| formula | symmetry | functional | atomic volume [A^3/atom] |
|---|---|---|---|
| Zn4As2S | P4/mmm | PBE | 19.8 |